First-principles data

Compound & Space group & observed & Functional & ΔHf [eV/atom] \\
\hline
Bi14MoO24 & P1 & - & HSE06 & -1.22 \\
NaHg2In2 & I4/mmm & - & r²SCAN+rVV10 & -0.11 \\
VO2(M1) & P21/c & formation enthalpy -172 kcal/mol, or -2.486 eV/atom (298 K) & r²SCAN+U+rVV10 & -2.46 \\
Sc2RuHg & Fm-3m & - & r2SCAN & -0.48 \\
LiNbO3-type ZnSnO3 & - & - & r2SCAN & -1.74 \\
Pt3Bi4Te2 & P2_1 & - & PBEsol & -0.31 \\
YTiP & P4/nmm & - & r²SCAN+rVV10 & -1.25 \\
Ca2CuZn2P3 & P6_3/mmc & - & r²SCAN+rVV10 & -0.91 \\
Be5Te3Se2 & I-4m2 & - & r²SCAN+rVV10 & -0.62 \\
Ag2InAlSe4 & I-4 & - & HSE06 & -0.66 \\
CuFeO3 & R-3 & - & r²SCAN+U+rVV10 & -1.18 \\
YBO2Se & Cmc2_1 & - & HSE06 & -2.65 \\
LiEr3Ir2 & P4/mmm & - & r2SCAN & -0.70 \\
Ni2NbAl & Fm-3m & - & r2SCAN & -0.45 \\
NbW2O8 & P2_1/m & - & r²SCAN+rVV10 & -2.41 \\
Sc3TlO & Pm-3m & - & r²SCAN+rVV10 & -1.58 \\